{"compound": "Cs atom adsorbed on divacancy-defective free-standing graphene", "system": "adsorption minimum, periodically repeated 70-atom sheet", "method": "r2SCAN+rVV10", "WF, atom side [eV]": 3.16}
{"compound": "adlayer of atomic Ni on Ni-terminated δ-Ni2Si(100) (axes b < a < c)", "system": "1.05 nm² surface supercell", "method": "rev-vdW-DF2", "remark": "lies above a mixture of thinner and denser layers in rev-vdW-DF2; the program warned about an electronic state", "work function at an adsorbate density of 15.3 nm⁻² [eV]": 4.96, "average QTAIM (Bader) charge per adsorbate at 15.3 nm⁻² [e]": -0.11}
{"compound": "an adlayer of acac on Mo(321)", "system": "1.11 nm² cell, acac: acetylacetonate", "method": "rev-vdW-DF2", "work function at an adsorbate density of 3.6 nm⁻² [eV]": 2.79, "average QTAIM (Bader) charge per adsorbate at 3.6 nm⁻² [e]": -1.34}
{"compound": "Al(CH3) adlayer on the Al-terminated Al3Ti(110) surface", "system": "1.4 nm² surface supercell", "method": "rev-vdW-DF2", "work function at an adsorbate density of 5.7 nm⁻² [eV]": 4.36, "average QTAIM (Bader) charge per adsorbate at 5.7 nm⁻² [e]": 0.02, "work function at an adsorbate density of 8.6 nm⁻² [eV]": 4.67, "average QTAIM (Bader) charge per adsorbate at 8.6 nm⁻² [e]": 0.02, "work function at an adsorbate density of 10.0 nm⁻² [eV]": 4.14, "average QTAIM (Bader) charge per adsorbate at 10.0 nm⁻² [e]": -0.03}
{"compound": "tungsten (110) surface with adsorbed SiH3", "system": "1.14 nm² surface supercell", "method": "rev-vdW-DF2", "remark": "at best metastable in rev-vdW-DF2", "work function at an adsorbate density of 5.3 nm⁻² [eV]": 4.46, "average QTAIM (Bader) charge per adsorbate at 5.3 nm⁻² [e]": -0.44, "work function at an adsorbate density of 6.1 nm⁻² [eV]": 4.36, "average QTAIM (Bader) charge per adsorbate at 6.1 nm⁻² [e]": -0.39, "work function at an adsorbate density of 7.0 nm⁻² [eV]": 3.73, "average QTAIM (Bader) charge per adsorbate at 7.0 nm⁻² [e]": -0.40}
{"compound": "H adsorbed on clean TiN(100), coverage 11.2 nm⁻²", "system": "surface unit cell of 0.71 nm²", "method": "rev-vdW-DF2//r2SCAN+rVV10", "remark": "a rebuilt layer, which a real surface needn't reach", "work function (WF) [eV]": 2.88, "work function change upon surface modification [eV]": -0.31}
{"compound": "nickel monoaluminide (NiAl)", "space_group": "Pm-3m, cubic", "system": "isolated 4.05 nm thick (110) slab, 20 monolayers", "method": "PBEsol on rescaled r2SCAN geometries", "remark": "this method missed its lab check on elements' work functions", "WF [eV]": 4.84}
{"compound": "Rh", "space_group": "Fm-3m", "system": "free-standing 0.76 nm thick (100) film, 4 atomic layers, with 6.9 N atoms/nm² adsorbed in an ordered layer on the top face", "method": "RPBE on rescaled r2SCAN geometries", "remark": "this method missed its lab check on elements' work functions", "electron work function W, mean of the top and bottom sides [eV]": 5.07}
{"compound": "pseudomorphic Hf on monolayer WS2", "system": "2 monolayers", "method": "r2SCAN+rVV10", "work function (WF) [eV]": 4.26, "closest film–substrate contact to S, first film layer [Å]": 2.60, "magnitude of the topmost atomic layer's Hirshfeld magnetic moment per atom (spin only) [Bohr magnetons]": 0.97, "εd − EF (top layer) [eV]": 1.73}
{"compound": "Si-terminated HfSi(210) (lattice parameters b < c < a) covered with atomic chlorine", "system": "1.07 nm² surface supercell", "method": "rev-vdW-DF2", "work function at an adsorbate density of 7.5 nm⁻² [eV]": 5.48, "average QTAIM (Bader) charge per adsorbate at 7.5 nm⁻² [e]": -0.61}
{"compound": "an adlayer of NiCp on Ni/Si-terminated NiSi(111)", "system": "1.16 nm² cell", "method": "rev-vdW-DF2", "work function at an adsorbate density of 0.9 nm⁻² [eV]": 4.37, "average QTAIM (Bader) charge per adsorbate at 0.9 nm⁻² [e]": -0.25, "work function at an adsorbate density of 1.7 nm⁻² [eV]": 4.14, "average QTAIM (Bader) charge per adsorbate at 1.7 nm⁻² [e]": -0.30, "work function at an adsorbate density of 2.6 nm⁻² [eV]": 4.07, "average QTAIM (Bader) charge per adsorbate at 2.6 nm⁻² [e]": -0.33}
{"compound": "ruthenium aluminide (RuAl)", "space_group": "Pm-3m, cubic", "system": "isolated 1.9 nm thick (110) slab, 9 atomic layers thick, top surface covered by an ordered fluorine overlayer at 7.9 atoms nm⁻²", "method": "PBEsol on rescaled r2SCAN geometries", "remark": "this method missed its lab check on elements' work functions", "electron work function W, mean of the top and bottom sides [eV]": 4.95}
{"compound": "Fe grown pseudomorphically on Cu(110)", "system": "2 atomic layers thick", "method": "r2SCAN+rVV10", "work function (WF) [eV]": 3.92, "closest film–substrate contact to Cu, first film layer [Å]": 2.57, "average Bader charge of the first-layer atoms [e]": 0.11, "magnitude of the topmost atomic layer's Hirshfeld magnetic moment per atom (spin only) [Bohr magnetons]": 3.16, "εd − EF (top layer) [eV]": -1.43}
{"compound": "niobium phosphide (NbP)", "space_group": "I4_1md, tetragonal", "system": "freestanding NW (wire axis ∥ [100], D = 0.49 nm), modeled as a periodic Nb2P2 cell of 4 atoms", "method": "RPBE on rescaled r2SCAN geometries", "remark": "this method missed its lab check on elements' work functions; counted from a Fermi level inside its gap", "WF [eV]": 3.99}
{"compound": "adlayer of RhCp on Si-terminated MnP-type RhSi(011) (axes b < a < c)", "system": "1.58 nm² surface supercell", "method": "rev-vdW-DF2", "work function at an adsorbate density of 2.5 nm⁻² [eV]": 3.91, "average QTAIM (Bader) charge per adsorbate at 2.5 nm⁻² [e]": -0.32, "work function at an adsorbate density of 3.2 nm⁻² [eV]": 3.82, "average QTAIM (Bader) charge per adsorbate at 3.2 nm⁻² [e]": -0.34, "work function at an adsorbate density of 3.8 nm⁻² [eV]": 3.83, "average QTAIM (Bader) charge per adsorbate at 3.8 nm⁻² [e]": -0.37}
{"compound": "an adlayer of dmap on Cu(111)", "system": "1.41 nm² cell, dmap: 1-dimethylamino-2-propoxide", "method": "rev-vdW-DF2", "work function at an adsorbate density of 2.8 nm⁻² [eV]": 3.26, "average QTAIM (Bader) charge per adsorbate at 2.8 nm⁻² [e]": -0.58, "work function at an adsorbate density of 4.3 nm⁻² [eV]": 3.48, "average QTAIM (Bader) charge per adsorbate at 4.3 nm⁻² [e]": -0.58, "work function at an adsorbate density of 5.0 nm⁻² [eV]": 3.56, "average QTAIM (Bader) charge per adsorbate at 5.0 nm⁻² [e]": -0.58}
{"compound": "initially unpassivated palladium (111) surface with hydrogen adsorbed to an areal density of 22.9 atoms/nm²", "system": "surface unit cell of 0.79 nm²", "method": "r2SCAN+rVV10", "remark": "its electronic state is in doubt; r2SCAN+rVV10's magnetism here may be an artefact; this method missed its lab check on level shifts", "work function (WF) [eV]": 5.47, "work function change upon surface modification [eV]": 0.21}
{"compound": "Ta grown pseudomorphically on Ir(111)", "system": "1 ML", "method": "r2SCAN+rVV10", "work function (WF) [eV]": 5.57, "closest film–substrate contact to Ir, first film layer [Å]": 2.75, "average Bader charge of the first-layer atoms [e]": 0.45, "magnitude of the topmost atomic layer's Hirshfeld magnetic moment per atom (spin only) [Bohr magnetons]": 0.00, "εd − EF (top layer) [eV]": 0.95}
{"compound": "iridium (211) surface with adsorbed OH", "system": "1.09 nm² surface supercell", "method": "rev-vdW-DF2", "work function at an adsorbate density of 0.9 nm⁻² [eV]": 5.41, "average QTAIM (Bader) charge per adsorbate at 0.9 nm⁻² [e]": -0.41, "work function at an adsorbate density of 3.7 nm⁻² [eV]": 5.11, "average QTAIM (Bader) charge per adsorbate at 3.7 nm⁻² [e]": -0.41, "work function at an adsorbate density of 5.5 nm⁻² [eV]": 5.73, "average QTAIM (Bader) charge per adsorbate at 5.5 nm⁻² [e]": -0.37}
{"compound": "V grown pseudomorphically on Re(0001)", "system": "2 atomic layers thick", "method": "r2SCAN+rVV10", "work function (WF) [eV]": 4.24, "closest film–substrate contact to Re, first film layer [Å]": 2.56, "average Bader charge of the first-layer atoms [e]": 0.45, "magnitude of the topmost atomic layer's Hirshfeld magnetic moment per atom (spin only) [Bohr magnetons]": 1.31, "εd − EF (top layer) [eV]": 0.68}
{"compound": "single molybdenum adatom on suspended monolayer TaS2 (1H polytype) without defects", "system": "adsorption minimum, periodically repeated 48-atom sheet", "method": "rev-vdW-DF2", "WF, atom side [eV]": 5.46}
{"compound": "Ir grown pseudomorphically on Nb(100)", "system": "3 atomic layers thick", "method": "r2SCAN+rVV10", "work function (WF) [eV]": 4.64, "closest film–substrate contact to Nb, first film layer [Å]": 2.68, "average Bader charge of the first-layer atoms [e]": -0.89, "magnitude of the topmost atomic layer's Hirshfeld magnetic moment per atom (spin only) [Bohr magnetons]": 0.61, "εd − EF (top layer) [eV]": -2.26}
{"compound": "O adlayer on the Si-terminated C54 TiSi2(111) surface", "system": "1.36 nm² surface supercell", "method": "rev-vdW-DF2", "remark": "the surface itself rearranges; at best metastable in rev-vdW-DF2; may be far too high, as forms that rebuild the surface were set aside", "work function at an adsorbate density of 18.4 nm⁻² [eV]": 6.65, "average QTAIM (Bader) charge per adsorbate at 18.4 nm⁻² [e]": -1.52}
{"compound": "initially bare cubic TaN(100), after adsorbing 7.8 F per nm²", "system": "0.77 nm² cell", "method": "r2SCAN+rVV10", "remark": "r2SCAN+rVV10's magnetism here may be an artefact; the starting surface has a lower form", "work function (WF) [eV]": 6.34, "work function change upon surface modification [eV]": 3.22}